1. tetragonal ZrScSi2As2 (space group P4mm, no. 99): hybrid DFT (HSE06) density of states within about 0.2 eV of the Fermi level 0.384 states/eV per atom, shear modulus (Hill average) 53.70 GPa, Young's modulus (Hill average) 138.2 GPa, elastic constant C11 193.1 GPa, elastic constant C12 59.84 GPa, elastic constant C13 72.47 GPa
2. tetragonal Rh2MnTa (space group P4/mmm, no. 123): DFT (PBEsol) density of states within about 0.2 eV of the Fermi level 0.806 states/eV per atom, mean Fermi velocity 4.360 10⁵ m/s, spin polarisation near the Fermi level -25.69 %, shear modulus (Hill average) 120.8 GPa, Young's modulus (Hill average) 310.1 GPa, elastic constant C11 318.2 GPa
3. monoclinic VTa2ZrSi2 (space group Cm, no. 8): DFT (r2SCAN) density of states within about 0.2 eV of the Fermi level 0.689 states/eV per atom, resistivity times mean free path, ρλ (mean over directions) 13.08 10⁻¹⁶ Ω m²
4. orthorhombic InAg (space group Amm2, no. 38): DFT (r2SCAN) (remark: doubtful) density of states within about 0.2 eV of the Fermi level 0.352 states/eV per atom